SnSi₃(112̄0) surface [R3m], 8.1-Å-thick slab passivated with hydrogen by PBE -> calculated band gap 1.18 eV
wurtzite CdSe [P6₃mc], As atom occupying a Se lattice site (AsSe), 1/18 substitution by PBE -> substitution energy 2.05 eV
MgZnO2 [P3m1], neutral O vacancy (site 1 of 6), 48-atom cell, from the pure elements by SevenNet-l3i5 (machine-learned potential) -> formation energy 6.68 eV
Bi₂SbTe₃ [P3m1], neutral Sb-on-Bi antisite defect (SbBi) (site 2 of 4), 36-atom supercell, referenced to the pure elements by PBE+D3(BJ) -> formation energy 0.26 eV
Li4TaBiNbVO12 [R3] by MACE-MPA-0 (machine-learned potential) -> elastic Debye temperature 410.6 K
Al₃As₂Sb [I4̄m2] by HSE06 -> calculated widest gap near the Fermi level 1.881 eV, calculated gap between filled and empty levels 1.881 eV
ZrTiN₂(010) surface [Pmmn], film thickness 8.8 Å by WC (remark: doubtful: it includes the strain energy of another functional's geometry) -> surface energy 1.50 J/m2
TiSnS₃Se [P3m1], neutral O interstitial (Oᵢ), 24-atom simulation cell by HSE06 -> calculated widest gap near the Fermi level 0.982 eV, calculated gap between filled and empty levels 0.982 eV